Relaxed structures from a DFT study of an O vacancy near the interface of amorphous Al2O3 on monolayer WSe2

They can include metastable forms and reference structures, such as a clean host or a free molecule. Learned potentials proposed many of the starting structures, and made any amorphous part.

A periodic cell (Al64H8O99Se32W16, charge +2), relaxed in r2SCAN+rVV10:
219
Lattice="13.1978 0 0 0 11.4296 0 0 0 19.3007" pbc="T T T"
Se 0.572 0.69 1.622
Se 3.867 0.701 1.589
Se 7.179 0.71 1.609
Se 10.47 0.715 1.637
Se 2.207 3.548 1.601
Se 5.522 3.546 1.614
Se 8.812 3.563 1.646
Se 0.545 6.401 1.611
Se 3.864 6.384 1.573
Se 7.175 6.396 1.601
Se 10.462 6.424 1.649
Se 2.205 9.262 1.576
Se 5.515 9.272 1.571
Se 8.824 9.278 1.602
Se 12.107 9.278 1.604
Se 12.089 3.593 1.684
W 3.862 8.294 3.225
W 7.157 8.313 3.245
W 0.575 2.606 3.291
W 3.859 2.6 3.271
W 7.166 2.602 3.299
W 10.455 2.613 3.319
W 2.216 5.453 3.261
W 5.511 5.458 3.267
W 8.812 5.466 3.304
W 12.11 5.482 3.321
W 0.561 8.312 3.258
W 10.469 8.326 3.285
W 2.23 11.166 3.257
W 5.516 11.176 3.255
W 8.811 11.177 3.285
W 12.126 11.172 3.287
Se 0.597 0.694 4.926
Se 3.871 0.693 4.931
Se 7.153 0.688 4.948
Se 2.223 3.562 4.948
Se 5.499 3.558 4.947
Se 0.582 6.415 4.944
Se 3.859 6.408 4.919
Se 7.147 6.428 4.94
Se 2.233 9.243 4.898
Se 5.483 9.256 4.89
Se 8.798 9.254 4.912
Se 12.128 9.269 4.945
Se 10.471 0.692 4.957
Se 8.802 3.562 4.982
Se 12.126 3.561 4.978
Se 10.457 6.436 4.974
H 7.478 8.935 7.045
H 1.543 8.109 7.101
H 1.8 11.188 7.088
H 9.325 6.317 7.511
O 7.03 9.57 7.623
O 12.448 0.687 7.704
O 9.805 10.274 7.724
O 1.579 10.6 7.821
Al 10.733 0.407 7.969
O 1.43 2.472 8.005
O 1.425 7.666 7.956
O 9.239 5.536 8.065
O 9.214 1.135 8.207
O 6.154 5.338 8.213
O 4.35 7.652 8.152
O 11.927 6.134 8.349
O 12.262 9.04 8.338
Al 8.149 10.945 8.346
O 4.34 2.232 8.38
O 7.105 3.186 8.4
O 11.645 3.347 8.409
Al 5.453 9.143 8.418
O 6.747 0.546 8.479
Al 12.99 2.302 8.5
Al 5.446 3.624 8.613
O 4.356 10.489 8.63
Al 13.101 10.649 8.62
Al 12.936 7.431 8.656
Al 7.848 4.767 8.882
Al 10.858 4.832 8.87
Al 5.122 0.672 8.988
Al 2.809 7.391 9.045
Al 10.662 9.455 9.021
Al 2.665 2.255 9.143
Al 5.488 6.638 9.083
Al 8.297 2.198 9.171
Al 2.561 10.419 9.35
O 9.243 3.687 9.605
O 11.435 11.039 9.627
O 2.438 5.815 9.712
O 6.269 8.139 9.696
O 9.848 8.213 9.861
O 2.806 0.634 9.969
O 0.842 10.161 10.06
O 8.465 10.466 10.073
O 13.172 1.744 10.238
O 4.946 3.982 10.245
O 3.018 8.786 10.178
O 0.252 7.419 10.406
O 2.436 3.215 10.635
O 5.15 0.891 10.747
O 7.526 5.117 10.652
O 10.612 5.512 10.659
O 4.902 6.326 10.705
O 7.909 1.629 10.755
Al 1.045 5.895 10.94
Al 3.435 4.771 11.004
Al 12.012 0.699 11.124
Al 8.575 8.942 11.055
O 0.044 4.448 11.231
Al 9.196 4.455 11.294
Al 10.702 7.257 11.268
Al 0.061 9.196 11.353
Al 8.729 0.181 11.476
Al 5.78 7.768 11.456
Al 0.877 2.755 11.577
Al 5.962 4.793 11.583
Al 3.519 0.784 11.654
O 10.335 0.911 11.669
Al 6.422 1.594 11.699
O 11.544 8.824 11.692
O 9.064 7.446 11.939
Al 3.06 8.906 11.948
O 6.94 8.991 11.976
O 10.456 3.506 12.186
Al 11.743 4.739 12.167
O 2.29 5.813 12.178
O 12.666 10.812 12.259
O 6.5 3.219 12.441
O 3.634 10.533 12.388
O 1.832 1.03 12.55
O 1.392 8.803 12.537
O 9.177 10.049 12.451
O 11.67 6.484 12.649
O 4.436 8.064 12.638
O 7.207 0.285 12.69
O 12.567 1.853 12.658
O 4.387 4.552 12.681
O 6.359 6.431 12.725
O 4.25 1.834 12.919
O 1.782 3.437 13.134
O 8.709 5.135 13.077
Al 8.074 6.777 13.142
Al 10.929 10.01 13.057
Al 10.65 1.95 13.198
Al 0.316 0.517 13.495
Al 7.418 9.77 13.54
O 8.757 2.254 13.694
Al 2.8 4.972 13.722
Al 5.239 3.161 13.8
O 12.283 4.323 13.824
Al 2.712 1.958 13.948
Al 5.109 7.013 13.923
O 10.851 0.09 14.063
Al 3.974 10.487 14.136
Al 8.219 3.867 14.157
Al 7.693 1.012 14.301
Al 11.814 7.102 14.275
O 7.846 8.072 14.323
Al 1.221 8.996 14.286
Al 0.541 3.624 14.434
O 10.994 8.723 14.383
O 5.599 10.032 14.619
O 3.772 6.176 14.664
O 0.527 10.571 14.706
O 6.577 4.327 14.762
O 2.933 9.142 14.823
O 8.024 10.808 14.839
O 3.315 0.492 14.946
O 6.206 1.809 14.899
O 0.971 1.903 14.903
O 3.703 3.326 14.899
O 0.231 7.67 14.928
O 11.002 2.362 14.979
O 1.515 5.006 15.044
Al 11.272 4.092 15.299
O 11.047 5.951 15.418
O 5.783 7.258 15.593
Al 10.683 0.691 15.731
O 9.291 4.159 15.727
Al 7.585 7.744 16.091
Al 10.591 9.037 16.127
O 8.881 1.249 16.219
O 12.854 3.686 16.23
Al 4.366 6.437 16.319
Al 5.795 10.181 16.405
O 12.286 0.585 16.538
Al 6.628 4.711 16.485
O 9.428 7.788 16.514
Al 0.223 10.624 16.545
Al 9.633 6.014 16.596
O 9.976 10.573 16.63
Al 8.258 10.905 16.592
Al 3.235 0.521 16.713
Al 6.088 1.79 16.669
Al 0.345 1.901 16.679
Al 3.65 3.514 16.682
Al 0.943 4.895 16.719
O 7.769 6.023 16.734
Al 3.035 8.974 16.652
Al 0.208 7.86 16.767
Al 8.938 2.83 16.942
O 4.879 4.835 16.94
O 12.179 9.128 16.876
O 7.226 9.287 16.883
O 1.359 9.227 16.977
O 4.101 10.369 17.001
O 6.614 0.194 17.085
O 1.533 0.527 17.128
O 4.348 1.91 17.134
O 7.155 3.144 17.217
O 2.06 3.666 17.329
O 3.496 7.484 17.297
O 0.331 6.313 17.46
O 10.42 5.412 18.036
O 10.24 2.829 18.083
H 11.31 5.76 18.181
H 10.405 3.781 18.312
O 12.86 2.22 18.4
H 11.867 2.373 18.354
H 0.041 2.916 18.956

A periodic cell (Al64H8O99Se32W16, charge +1, net moment 1 μB), relaxed in r2SCAN+rVV10:
219
Lattice="13.1978 0 0 0 11.4296 0 0 0 19.3007" pbc="T T T"
Se 0.556 0.796 1.637
Se 3.831 0.819 1.577
Se 7.14 0.817 1.602
Se 10.472 0.832 1.57
Se 2.171 3.667 1.603
Se 5.482 3.66 1.607
Se 8.779 3.679 1.632
Se 0.523 6.532 1.606
Se 3.824 6.499 1.574
Se 7.14 6.495 1.564
Se 10.429 6.55 1.637
Se 2.169 9.381 1.579
Se 5.464 9.382 1.566
Se 8.767 9.416 1.611
Se 12.075 9.397 1.597
Se 12.051 3.718 1.685
W 3.817 8.408 3.229
W 7.083 8.38 3.227
W 5.458 11.284 3.247
W 0.541 2.723 3.29
W 3.821 2.708 3.269
W 7.13 2.717 3.283
W 10.412 2.691 3.299
W 2.177 5.572 3.264
W 5.49 5.579 3.258
W 8.774 5.591 3.287
W 12.088 5.627 3.312
W 0.528 8.433 3.263
W 10.435 8.446 3.271
W 2.22 11.28 3.267
W 12.083 11.291 3.278
W 8.841 11.362 3.264
Se 0.568 0.808 4.924
Se 3.847 0.813 4.946
Se 7.116 0.8 4.929
Se 2.186 3.677 4.947
Se 5.47 3.672 4.936
Se 3.825 6.518 4.918
Se 7.119 6.532 4.949
Se 2.196 9.357 4.915
Se 5.445 9.368 4.883
Se 8.739 9.387 4.862
Se 12.085 9.385 4.938
Se 10.47 0.812 4.973
Se 8.765 3.684 4.962
Se 12.079 3.687 4.956
Se 0.554 6.544 4.958
Se 10.418 6.563 4.96
H 7.485 9.158 6.864
H 1.788 11.38 7.215
H 1.773 8.164 7.271
Al 10.683 0.467 7.436
H 9.377 6.348 7.517
O 7.09 9.68 7.583
O 9.887 10.289 7.692
O 12.388 0.677 7.789
O 1.599 10.713 7.889
O 9.257 1.139 8.121
O 1.445 2.399 8.067
O 9.317 5.561 8.068
O 1.615 7.737 8.127
O 4.44 7.774 8.056
O 6.221 5.364 8.201
O 12.359 9.064 8.292
Al 8.233 10.968 8.343
O 7.093 3.188 8.404
O 11.738 3.418 8.389
O 12.049 6.191 8.361
Al 5.516 9.226 8.359
O 4.378 2.293 8.486
Al 12.986 2.279 8.55
O 6.849 0.622 8.59
O 4.432 10.569 8.643
Al 5.466 3.703 8.659
Al 13.07 7.489 8.677
Al 13.121 10.673 8.717
Al 7.928 4.729 8.835
Al 10.968 4.898 8.84
Al 5.188 0.727 9.05
Al 5.584 6.743 8.95
Al 10.776 9.526 9.012
Al 8.27 2.129 9.122
Al 2.683 2.261 9.213
Al 3.048 7.368 9.231
Al 2.604 10.439 9.387
O 9.275 3.626 9.537
O 6.397 8.183 9.629
O 2.344 5.803 9.733
O 11.617 10.882 9.836
O 9.974 8.266 9.855
O 2.855 0.65 10.04
O 0.926 10.139 10.12
O 8.533 10.477 10.056
O 3.139 8.872 10.242
O 13.184 1.742 10.296
O 4.968 4.16 10.293
O 4.608 6.623 10.417
O 0.208 7.437 10.479
O 7.575 5.025 10.605
O 10.65 5.491 10.639
O 2.47 3.247 10.692
O 5.197 0.913 10.816
O 7.999 1.635 10.776
Al 3.416 4.883 10.992
Al 0.997 5.898 10.957
Al 8.607 8.925 10.988
Al 12.048 0.64 11.16
Al 9.245 4.387 11.215
O 0.032 4.435 11.285
Al 10.754 7.26 11.26
Al 5.733 7.843 11.37
Al 0.073 9.211 11.398
Al 8.799 0.158 11.48
Al 0.883 2.756 11.611
Al 6.096 4.704 11.61
Al 3.548 0.793 11.718
O 10.383 0.883 11.717
Al 6.529 1.545 11.72
O 9.064 7.41 11.835
O 11.587 8.783 11.833
O 6.944 9.012 11.927
Al 3.095 8.934 12.011
O 10.453 3.473 12.18
Al 11.722 4.717 12.199
O 2.259 5.79 12.204
O 12.706 10.801 12.344
O 6.387 6.418 12.447
O 9.201 10.003 12.439
O 6.475 3.157 12.456
O 3.681 10.551 12.469
O 1.842 1.024 12.603
O 4.427 7.976 12.629
O 1.421 8.805 12.579
O 7.28 0.255 12.713
O 12.582 1.849 12.732
O 11.616 6.442 12.695
O 4.514 4.821 12.77
O 4.204 1.918 12.952
O 8.674 5.113 13.039
Al 8.06 6.764 13.033
Al 10.943 9.978 13.105
Al 10.665 1.929 13.225
O 1.745 3.432 13.184
Al 7.505 9.733 13.486
Al 0.333 0.503 13.553
O 8.755 2.24 13.692
Al 4.976 6.586 13.669
Al 2.657 4.977 13.79
Al 5.269 3.109 13.869
O 12.21 4.287 13.868
Al 2.692 1.975 13.991
O 10.818 0.056 14.105
Al 8.249 3.856 14.151
O 7.896 8.038 14.241
Al 3.955 10.501 14.221
Al 11.78 7.093 14.308
Al 1.207 8.986 14.319
Al 7.743 0.974 14.365
O 10.969 8.71 14.446
Al 0.456 3.561 14.463
O 6.583 4.266 14.738
O 3.57 6.222 14.694
O 5.548 10.052 14.721
O 0.514 10.556 14.774
O 8.03 10.732 14.843
O 6.202 1.751 14.916
O 3.691 3.37 14.911
O 2.894 9.177 14.882
O 3.292 0.531 14.995
O 0.948 1.882 14.96
O 10.978 2.329 15.022
O 0.206 7.662 14.957
O 1.387 4.97 15.071
O 5.84 6.974 15.309
Al 11.224 4.071 15.356
O 11.037 5.942 15.478
O 9.278 4.137 15.72
Al 10.656 0.66 15.765
Al 7.532 7.681 15.978
O 8.806 1.22 16.164
Al 4.399 6.48 16.223
Al 10.563 9.026 16.178
O 12.796 3.645 16.289
Al 6.591 4.721 16.452
O 9.383 7.785 16.52
Al 5.727 10.153 16.476
O 12.253 0.549 16.583
Al 9.603 6.024 16.63
Al 0.205 10.595 16.604
Al 8.205 10.818 16.597
Al 6.075 1.751 16.691
Al 0.299 1.873 16.734
Al 3.64 3.543 16.703
O 7.754 6.001 16.72
Al 3.03 9.012 16.698
O 9.934 10.562 16.692
Al 3.198 0.558 16.764
Al 0.888 4.853 16.758
Al 0.183 7.836 16.797
O 7.143 9.191 16.846
Al 8.884 2.8 16.915
O 4.853 4.867 16.913
O 12.156 9.107 16.926
O 1.346 9.181 17.047
O 6.605 0.148 17.131
O 4.048 10.43 17.079
O 1.496 0.515 17.184
O 4.34 1.935 17.151
O 7.117 3.139 17.195
O 2.041 3.647 17.337
O 3.782 7.626 17.284
O 0.355 6.3 17.497
O 10.175 2.764 18.062
O 10.337 5.356 18.067
H 10.329 3.707 18.327
H 11.193 5.727 18.313
O 12.79 2.192 18.443
H 11.796 2.315 18.377
H 13.126 2.882 19.033

A periodic cell (Al64H8O99Se32W16, charge +1, net moment 1 μB), relaxed in r2SCAN+rVV10:
219
Lattice="13.1978 0 0 0 11.4296 0 0 0 19.3007" pbc="T T T"
Se 3.914 0.727 1.598
Se 7.222 0.724 1.632
Se 10.531 0.726 1.627
Se 2.243 3.573 1.632
Se 5.559 3.568 1.634
Se 0.616 6.435 1.612
Se 3.908 6.403 1.603
Se 7.223 6.412 1.597
Se 2.241 9.285 1.608
Se 5.553 9.29 1.593
Se 8.863 9.31 1.636
Se 12.154 9.302 1.641
Se 0.615 0.707 1.665
Se 8.854 3.572 1.669
Se 12.118 3.626 1.738
Se 10.517 6.439 1.701
W 3.902 8.315 3.249
W 0.619 2.627 3.323
W 3.896 2.614 3.291
W 7.201 2.619 3.316
W 10.471 2.579 3.347
W 2.25 5.484 3.292
W 5.576 5.489 3.288
W 8.829 5.479 3.322
W 0.605 8.312 3.294
W 7.186 8.305 3.26
W 10.511 8.352 3.312
W 2.298 11.196 3.285
W 5.547 11.196 3.273
W 8.892 11.233 3.309
W 12.151 11.197 3.323
W 12.215 5.549 3.353
Se 3.911 6.429 4.943
Se 2.277 9.265 4.928
Se 5.525 9.275 4.903
Se 8.827 9.28 4.919
Se 0.644 0.714 4.951
Se 3.927 0.72 4.967
Se 7.191 0.706 4.965
Se 10.521 0.708 5.03
Se 2.268 3.584 4.971
Se 5.536 3.579 4.963
Se 8.833 3.578 4.998
Se 12.154 3.589 4.987
Se 7.196 6.449 4.978
Se 0.659 6.453 5.018
Se 10.494 6.45 4.987
Se 12.169 9.288 4.972
H 7.487 9.117 6.932
H 1.804 11.229 7.067
H 1.88 7.998 7.238
H 9.319 6.035 7.304
O 7.062 9.659 7.616
O 9.821 10.33 7.725
O 12.429 0.782 7.759
O 1.582 10.686 7.835
Al 10.709 0.475 7.944
O 6.053 5.35 7.959
O 1.378 2.571 8.063
O 9.283 5.447 8.073
O 1.678 7.75 8.154
O 4.526 7.655 8.163
O 9.212 1.198 8.306
O 6.98 3.204 8.341
O 12.092 6.266 8.295
O 12.338 9.098 8.302
O 4.297 2.247 8.381
Al 5.509 9.127 8.404
Al 8.17 10.979 8.358
O 6.791 0.652 8.545
O 11.593 3.444 8.532
Al 5.331 3.726 8.469
Al 12.943 2.382 8.56
O 4.415 10.502 8.621
Al 13.12 10.726 8.64
Al 13.131 7.545 8.657
Al 7.757 4.767 8.81
Al 11.003 5.038 8.807
Al 5.116 0.703 8.986
Al 10.721 9.468 8.964
Al 2.632 2.245 9.15
Al 8.037 2.116 9.178
Al 5.753 6.574 9.156
Al 3.139 7.297 9.273
Al 2.585 10.393 9.326
O 11.451 11.039 9.644
O 2.323 5.762 9.732
O 6.412 8.208 9.715
O 8.832 3.7 9.835
O 9.909 8.249 9.841
O 2.795 0.62 9.959
O 4.822 4.171 10.118
O 0.849 10.175 10.074
O 8.44 10.465 10.067
O 3.079 8.86 10.234
O 13.139 1.768 10.28
O 7.03 5.59 10.274
O 4.573 6.654 10.527
O 0.199 7.471 10.465
O 10.64 5.519 10.6
O 5.124 0.92 10.748
O 2.426 3.148 10.685
O 7.851 1.546 10.801
Al 0.999 5.945 10.947
Al 3.309 4.757 10.978
Al 8.502 8.914 10.969
Al 11.991 0.685 11.127
Al 9.372 4.394 11.317
O 0.054 4.459 11.254
Al 10.701 7.29 11.253
Al 5.678 7.869 11.396
Al 0.047 9.224 11.372
Al 8.724 0.155 11.481
Al 5.876 4.805 11.501
Al 3.492 0.82 11.641
Al 0.866 2.737 11.62
O 10.325 0.915 11.69
Al 6.392 1.548 11.755
O 9.023 7.426 11.85
O 11.539 8.828 11.769
Al 3.034 8.988 11.98
O 6.905 8.996 11.992
O 10.558 3.519 12.248
Al 11.824 4.756 12.239
O 2.22 5.845 12.206
O 6.457 3.257 12.337
O 12.659 10.834 12.277
O 9.153 10.024 12.436
O 3.615 10.6 12.428
O 1.816 1.061 12.564
O 4.333 4.57 12.602
O 6.241 6.442 12.608
O 1.375 8.845 12.568
O 12.564 1.863 12.714
O 11.586 6.478 12.68
O 4.409 8.156 12.673
O 7.19 0.253 12.752
O 8.567 5.09 12.849
O 4.253 1.849 12.919
Al 7.97 6.779 13.006
Al 10.89 10.008 13.08
Al 10.662 1.928 13.225
O 1.773 3.454 13.162
Al 0.315 0.522 13.515
Al 7.421 9.789 13.514
O 8.749 2.264 13.627
Al 2.77 4.999 13.712
Al 5.226 3.195 13.755
O 12.329 4.373 13.888
Al 5.079 7.064 13.89
Al 2.717 1.972 13.964
O 10.817 0.101 14.088
Al 8.178 3.869 14.058
Al 3.967 10.508 14.161
Al 11.77 7.128 14.302
O 7.816 8.018 14.263
Al 1.201 9.01 14.316
Al 7.752 1.004 14.351
O 10.952 8.745 14.426
Al 0.564 3.628 14.491
O 3.764 6.19 14.623
O 5.585 10.06 14.647
O 6.548 4.362 14.675
O 0.511 10.589 14.73
O 2.914 9.168 14.848
O 8.051 10.759 14.846
O 6.233 1.839 14.863
O 0.997 1.917 14.944
O 3.719 3.345 14.879
O 0.194 7.686 14.942
O 3.316 0.515 14.97
O 10.985 2.383 14.995
O 1.549 5.003 15.097
Al 11.278 4.108 15.327
O 11.019 5.962 15.452
O 9.244 4.186 15.624
O 5.739 7.306 15.556
Al 10.691 0.717 15.761
Al 7.545 7.761 16.037
O 8.817 1.268 16.113
Al 10.565 9.067 16.173
O 12.847 3.699 16.264
Al 4.339 6.459 16.283
Al 6.591 4.725 16.413
Al 5.772 10.186 16.422
O 9.391 7.813 16.522
O 12.301 0.62 16.55
Al 6.08 1.801 16.631
O 7.707 6.048 16.637
Al 9.562 6.032 16.567
Al 0.218 10.648 16.572
Al 8.237 10.895 16.595
Al 3.234 0.532 16.739
Al 0.395 1.936 16.741
Al 3.632 3.515 16.661
Al 3.018 8.989 16.676
O 9.966 10.621 16.684
Al 8.905 2.858 16.849
Al 0.943 4.892 16.764
Al 0.191 7.869 16.794
O 4.85 4.851 16.892
O 12.16 9.143 16.904
O 7.205 9.287 16.878
O 1.34 9.24 16.986
O 4.088 10.38 17.029
O 6.605 0.207 17.07
O 4.352 1.926 17.119
O 1.539 0.524 17.162
O 7.135 3.174 17.153
O 2.024 3.575 17.305
O 3.489 7.493 17.289
O 0.42 6.341 17.48
O 10.229 2.737 17.956
O 10.145 5.295 18.021
H 10.361 3.664 18.278
O 12.847 2.209 18.436
H 11.854 2.295 18.353
H 10.336 5.831 18.801
H 13.142 2.886 19.065

A periodic cell (Al64H8O99Se32W16, charge +1, net moment 1 μB), relaxed in r2SCAN+rVV10:
219
Lattice="13.1978 0 0 0 11.4296 0 0 0 19.3007" pbc="T T T"
Se 7.023 6.564 1.539
Se 5.356 9.445 1.549
Se 0.445 0.843 1.628
Se 3.718 0.871 1.567
Se 7.024 0.875 1.579
Se 10.349 0.867 1.55
Se 2.054 3.722 1.581
Se 5.369 3.714 1.574
Se 8.67 3.741 1.595
Se 0.412 6.596 1.575
Se 3.711 6.564 1.551
Se 10.316 6.624 1.617
Se 2.058 9.439 1.568
Se 8.664 9.472 1.58
Se 11.963 9.455 1.582
Se 11.932 3.77 1.66
W 3.713 2.769 3.247
W 2.062 5.632 3.236
W 5.375 5.631 3.227
W 0.415 8.486 3.247
W 3.714 8.469 3.213
W 6.985 8.458 3.204
W 5.353 11.341 3.236
W 8.709 11.395 3.244
W 10.284 2.735 3.263
W 0.423 2.778 3.269
W 7.022 2.782 3.251
W 8.66 5.655 3.253
W 11.98 5.693 3.281
W 10.317 8.515 3.259
W 2.106 11.334 3.259
W 11.97 11.343 3.263
Se 0.451 0.869 4.911
Se 3.737 0.875 4.927
Se 7.004 0.87 4.912
Se 10.343 0.851 4.947
Se 2.071 3.736 4.92
Se 5.365 3.73 4.912
Se 8.654 3.75 4.928
Se 11.95 3.746 4.922
Se 0.443 6.594 4.935
Se 3.717 6.572 4.887
Se 7.003 6.593 4.904
Se 10.303 6.62 4.927
Se 2.088 9.408 4.901
Se 5.351 9.42 4.878
Se 8.62 9.442 4.867
Se 11.972 9.444 4.928
H 1.532 8.072 7.076
Al 10.56 0.357 7.349
H 7.471 8.969 7.269
H 1.666 11.398 7.267
H 9.633 6.259 7.374
O 9.707 10.24 7.735
O 12.261 0.592 7.767
O 6.946 9.552 7.842
O 1.473 10.672 7.879
O 1.441 2.21 8.03
O 9.556 5.531 7.998
O 6.787 5.844 8.039
O 1.432 7.768 7.994
O 9.17 1.087 8.11
O 4.325 7.391 8.125
O 7.487 3.247 8.213
O 11.781 3.333 8.338
O 12.207 9.044 8.293
O 4.328 1.94 8.406
O 12.181 6.062 8.359
Al 5.362 8.886 8.447
O 6.513 0.657 8.529
Al 12.976 2.159 8.502
Al 8.05 11.022 8.451
Al 6.016 2.448 8.633
O 4.241 10.207 8.584
Al 8.049 4.893 8.729
Al 12.946 7.497 8.685
Al 13.006 10.628 8.716
Al 11.061 4.827 8.853
Al 5.533 6.365 8.99
Al 2.793 7.296 9.016
Al 10.651 9.547 9.05
Al 2.707 2.148 9.148
Al 4.833 0.333 9.164
Al 8.738 2.362 9.155
Al 2.467 10.262 9.352
O 9.575 3.783 9.59
O 2.306 5.813 9.774
O 5.985 7.919 9.844
O 9.964 8.267 9.949
O 11.55 10.866 9.875
O 2.942 0.47 9.991
O 0.842 10.07 10.104
O 8.474 10.477 10.117
O 2.979 8.643 10.194
O 0.012 1.671 10.269
O 5.799 2.975 10.317
O 4.878 5.415 10.304
O 0.147 7.437 10.475
O 8.089 1.646 10.605
O 2.547 3.187 10.605
O 7.7 4.99 10.568
O 10.77 5.558 10.707
O 5.234 0.456 10.873
Al 3.324 4.813 11.027
Al 0.946 5.913 10.988
Al 8.719 8.965 11.134
Al 12.056 0.614 11.189
O 0.066 4.391 11.267
Al 6.129 4.462 11.305
Al 9.346 4.506 11.261
Al 10.829 7.267 11.343
Al 6.468 1.646 11.425
Al 0.062 9.189 11.444
Al 8.797 0.213 11.496
Al 0.882 2.709 11.581
Al 5.905 7.837 11.572
Al 3.609 0.576 11.741
O 10.401 0.915 11.751
O 11.592 8.795 11.895
O 9.153 7.423 11.967
Al 3.071 8.718 11.966
O 7.036 9.044 12.005
O 10.499 3.479 12.191
Al 11.784 4.708 12.234
O 2.245 5.734 12.221
O 12.757 10.785 12.347
O 6.485 6.375 12.486
O 4.408 7.7 12.491
O 9.249 10.061 12.513
O 3.684 10.319 12.458
O 7.281 0.392 12.562
O 1.922 0.891 12.591
O 6.689 3.17 12.571
O 1.413 8.703 12.587
O 12.666 1.833 12.712
O 4.532 4.607 12.682
O 11.783 6.445 12.732
O 4.279 1.833 12.858
O 1.778 3.34 13.133
O 8.761 5.086 13.076
Al 8.137 6.721 13.126
Al 10.98 9.963 13.185
Al 10.707 1.94 13.268
Al 0.375 0.454 13.573
Al 7.504 9.676 13.622
Al 5.087 6.372 13.66
O 8.83 2.212 13.801
Al 5.253 3.085 13.805
Al 7.979 3.735 13.83
Al 2.678 4.867 13.785
Al 2.75 1.878 13.939
O 12.257 4.249 13.878
O 10.956 0.05 14.137
Al 7.652 0.985 14.178
Al 4.02 10.361 14.195
O 7.96 8.02 14.312
Al 1.274 8.926 14.337
Al 11.889 7.055 14.364
Al 0.479 3.466 14.454
O 11.056 8.664 14.486
O 5.673 9.971 14.62
O 6.53 4.313 14.728
O 3.669 6.058 14.659
O 0.592 10.495 14.782
O 8.059 10.848 14.819
O 3.393 0.427 14.935
O 1.02 1.798 14.937
O 6.221 1.775 14.886
O 3.7 3.269 14.866
O 2.981 9.051 14.873
O 11.065 2.304 15.034
O 1.432 4.88 15.049
O 0.311 7.607 15.003
O 5.883 6.942 15.308
Al 11.261 4.051 15.383
O 11.174 5.931 15.536
Al 10.75 0.641 15.809
O 9.454 4.175 15.911
Al 7.627 7.631 16.053
Al 4.455 6.395 16.205
Al 10.646 8.928 16.224
O 12.861 3.584 16.274
O 9.019 1.19 16.396
Al 5.849 10.133 16.41
Al 6.657 4.678 16.46
O 12.355 0.517 16.622
O 9.456 7.695 16.551
O 10.019 10.472 16.63
Al 0.287 10.55 16.619
Al 8.327 10.898 16.585
Al 3.294 0.481 16.712
Al 6.155 1.746 16.669
Al 3.682 3.458 16.667
Al 0.944 4.779 16.742
Al 9.688 5.921 16.677
Al 3.115 8.926 16.699
Al 0.416 1.849 16.77
O 7.787 5.965 16.781
Al 0.287 7.779 16.839
O 7.25 9.192 16.814
O 4.891 4.779 16.898
Al 9.024 2.815 17.002
O 12.246 9.037 16.968
O 4.161 10.345 16.995
O 6.671 0.141 17.075
O 4.409 1.868 17.109
O 1.441 9.146 17.058
O 1.606 0.462 17.172
O 7.204 3.108 17.175
O 2.066 3.506 17.282
O 3.792 7.503 17.276
O 0.503 6.236 17.515
O 10.291 2.831 18.199
O 10.454 5.426 18.174
H 11.861 2.38 18.386
H 10.454 3.787 18.414
H 11.294 5.84 18.395
O 12.864 2.218 18.452
H 0.03 2.896 19.039
